Computed values

With rev-vdW-DF2//r2SCAN+rVV10, we obtain for the reaction ethanedithiol → C2H5S2* + H* (by S-H scission, opening one of the surface's Si-O bonds; ethanedithiol = 1,2-ethanedithiol) on SiOCH model surface of methylated a-SiO2 (2.8 Si-CH3/nm², 1.4 OH/nm²) (lateral cell area: 1.45 nm²) (remark: r2SCAN+rVV10 missed its lab check on barriers; one patch of a glass that a learned potential made; the slab may have a lower form) an E_a from the adsorbed state of 1.40 eV and an E_TS relative to the separated reactants of 0.62 eV.